DFT results

Task: estimate the SevenNet-0 (machine-learned potential) result for Sc2In3 (No. 83).
Answer: atomic volume 23 Å³/atom